Simulation summary

Within transition-state theory on r2SCAN+rVV10, Mo(CO)6 adsorbed on a full inhibitor layer of trimethoxy(propyl)silane (bound by Si(nPr)(OMe)3 → SiC5H13O2* + CH2O* + ½ H2; 2.0 per nm²) on bare W(110) (1.48 nm² cell, gas at 10 Pa) (remark: not checked against measurements; with estimated vibrations) is found to have a log10 of the equilibrium site occupancy (fraction of sites) by the intact molecule at 250 °C, neglecting reactions of -7.2.

Within PBEsol + Landauer transport, B at the Σ7 (21-30)[0001] symmetric tilt grain boundary in hcp Ru (interstitial solute, N/A = 3.28 nm⁻²) (remark: the same calculation in r2SCAN missed its lab check on pure metals' clean boundaries; the solute changed the boundary's structure; may not be converged) is found to have a solute-induced increase in specific grain boundary resistance of 0.158 fΩ m², a Sharvin-corrected specific resistance of 0.738 fΩ m², an average reflection probability R of 51.8 % and a G/A (Landauer) of 0.7023 ×10¹⁵ S/m².

The initial uptake of MoO2Cl2 after the inhibitor (dimethylamino)trimethylsilane (100 Pa; a full layer wherever it stays) on Ru(0001), with a full layer of H in fcc hollows versus amorphous HfO2 with 6.7 OH per nm² (partial pressure of the precursor: 10 Pa) was studied in transition-state theory on rev-vdW-DF2//r2SCAN+rVV10 (no better than guessing on published processes) (remark: this method missed its lab check on sticking probabilities; first steps on ideal surfaces, not a film's selectivity; one patch of a glass that a learned potential made; the limits are for a further step that takes 1 s or no time; this approach missed its lab check on selectivity), where its lower limit of log10 of the uptake rate on H-covered Ru over that on HfO2 (250 °C) equals -12.0 and its upper limit of log10 of the uptake rate on H-covered Ru over that on HfO2 (250 °C) equals -6.3.

Within PBEsol on rescaled r2SCAN geometries (VASP), a single As vacancy at an extrinsic stacking fault lying in the (111) plane of GaAs (gallium arsenide) (space group F-43m, #216) (charge state +1) (remark: not checked against measurements; uncertain by about 0.005 eV from the potential step across the fault) is found to have a dopant segregation energy at the site closest to the fault plane, taken from the side of the polar fault with the lower dopant energy, negative values meaning segregation is favored of -0.034 eV and a dopant segregation energy at the most favorable site near the fault, taken from the side of the polar fault with the lower dopant energy, negative values meaning segregation is favored of -0.049 eV.

Within LAK, Mo on Al's site in a stack of amorphous Al2O3 between Mo(110) electrodes with 6.2 more O per nm² (9.5 Å from the electrode's outer plane at interface 2, in the amorphous Al2O3, at a site bonded to 4 O, 8.9×10¹³ per cm²) (remark: one site in one model) is found to have a charge state of the defect when the electrode sets the Fermi level of 0.00 e, a Bader electron transfer from the defect to the electrode of -0.01 and a net Bader charge of the Mo atom of 1.84 e.

Within LC-ωPBE-D3(BJ)/SMD//B3LYP-D4, the reaction of CH3C(O)OOH with SiH2(OH)(GeH3) in water to give CH3COOH and SiH2(OH)(OGeH3) (undissociated solutes at 1 mol L⁻¹ in pure water, no explicit solvent molecules) (remark: checked against only a few measurements) is found to have a Gibbs free energy change for the reaction at 25 °C of -458.6 kJ mol⁻¹.

Within r2SCAN+rVV10 on rescaled rev-vdW-DF2 geometries, inward hopping of H at the Mo (110) facet (1.8 hydrogen atoms nm⁻², surface to subsurface (depth ≤ 2.15 Å), most stable site in each region) is found to have an overall barrier height excluding zero-point energy of 1.53 eV.

cleavage of the MoCl2–Br bond in gas-phase MoCl2Br was studied in PBE0-D3(BJ)//ωB97X-D3(BJ) (remark: not checked against measurements), where its bond cleavage energy at 0 K equals 3.35 eV.

Nitrogen on the oxygen site in zircon (ZrSiO4) (charge 0, spin 1/2, about Cs symmetry, nucleus: Zr with 7 O at 2.12 to 2.30 Å and 1 N at 2.19 Å, 2.19 Å from the atom with the most spin) was studied in DD-PBE0 on HSE06 geometries, where its quadrupolar coupling constant of ⁹¹Zr equals -28.0 MHz and its atomic spin population (Voronoi partitioning) equals -0.003 electrons.

An ordered monolayer of the thiol C12H23F3S (R-SH → RS* + ½ H2, R = 12,12,12-trifluorododecyl) on (0001) face of bare cobalt (coverage 3.81 molecules nm⁻², 1 per surface cell) was studied in optB88-vdW on rev-vdW-DF2 geometries (remark: this kind of calculation missed its lab check; such changes were mostly too negative; noisy by about 0.05 eV), where its WF shift vs. uncoated substrate equals -1.01 eV.

Within r2SCAN meta-GGA, vacancy-assisted ruthenium migration in MoP (molybdenum phosphide) (space group P-6m2, #187) (substitutional on the P site, paired with V_P) is found to have a q_Bader(Ru) at the transition state of -0.27 e, a magnetic moment of Ru at the transition state of 0.0 μB, a transition-state relaxation volume of 2.6 Å^3, a d_min(Ru-P) at the TS of 2.21 Å and a d_min(Ru-Mo) at the TS of 2.42 Å.

Within CCSD(T)//PBE0-D3(BJ), the gas-phase reaction CoHF → Co + HF (remark: not checked against measurements; a large T1 diagnostic; the program warned about an electronic state) is found to have an enthalpy of activation at 298 K (one step) of 239.9 kJ mol⁻¹.

a free-standing (111) film of 5 cation layers cut from polar orthorhombic (Pca21) HfO2 (polar axis c, with 1 × (Cl⁻ added on the positive face and H⁺ added on the negative face) per 45 Å² cell) was studied in PBEsol on r2SCAN+rVV10 geometries (remark: not checked against measurements; sensitive to the arrangement of H), where its ΔE_vac (P+ surface minus P− surface) equals 1.34 eV.

a Si dangling bond (backed by three Si) with added OH near the interface of Al2O3 on Si(001) (0.9 Å into the Si from interface 1, the upper (001) face of Si against Al2O3) was studied in HISS (remark: one site in one model; the site was built around H, so may be tight; a lower structure may be missing; the passivant also bonds to other atoms; not checked against measurements), where its passivation reaction energy (negative if exothermic) exchanging atoms with O2 molecules and H2 molecules (Fermi level at mid-gap of Si) equals -4.41 eV and its energy change on passivation by H2O, giving off 1/2 H2, with the Fermi level at the centre of the silicon band gap (negative if energy is released) equals -1.65 eV.

Within r2SCAN+rVV10, polar orthorhombic (Pca21) ZrO2 with uncompensated vacancies on 3.12% of the O sites ((001) film at +2% biaxial strain, Zr32O62 cell) (remark: not checked against measurements) is found to have a mean static dielectric constant at fixed strain of 27.2, a static dielectric constant normal to the film at fixed strain of 28.3, an average high-frequency dielectric constant ε∞ of 5.52, an ε11^S (static, a = long axis) of 23.2, a strain-clamped static dielectric constant εbb of 30.3 and a static k value along the polar c axis at fixed strain of 28.3.

One CH4 molecule in hydrogenated amorphous silicon carbon nitride (SiCN:H) with 21 at.% H (model composition Si46N32C26H28) (saddle point at one simulation cell's bottleneck, Si8C4N4 ring, centered 1.51 Å from the closest atom of the pristine glass, closest contact H···H = 1.81 Å) was studied in r2SCAN+rVV10 (remark: the glass is a bond-switching model; for the intact gas, which may also react with the glass), where its highest harmonic frequency of the guest (host atoms fixed) equals 3260 cm-1, its 2nd largest harmonic wavenumber of the guest species with the host immobilized equals 3250 cm-1, its ω_harm of the guest (3rd highest mode, fixed host) equals 3150 cm-1, its ω_harm of the guest (4th highest mode, fixed host) equals 3000 cm-1, its ω_harm of the guest (5th highest mode, fixed host) equals 1570 cm-1 and its ω_harm of the guest (6th highest mode, fixed host) equals 1550 cm-1.